Simulation summary

[DFT-HSE06] InTi2ScC [P4/mmm], neutral carbon vacancy, 30-atom cell: density of states within about 0.4 eV of the Fermi level = 0.597 states/eV per atom
[r²SCAN+SOC] Al8CuMoTa [Cm], neutral copper antisite on the aluminum site (next to 8 Al, 1 Mo and 3 Ta), 33-atom cell: density of states within about 0.4 eV of the Fermi level = 0.259 states/eV per atom
[DFT-HSE06] Ir3CuAl3 [Cm]: density of states within about 0.4 eV of the Fermi level = 0.417 states/eV per atom
[HSE12s] Co4Nb2V3Hf3 [I4/mmm]: density of states within about 0.4 eV of the Fermi level = 0.592 states/eV per atom, spin polarisation near the Fermi level = -3.82 %, largest spin moment on one atom = 1.986 μB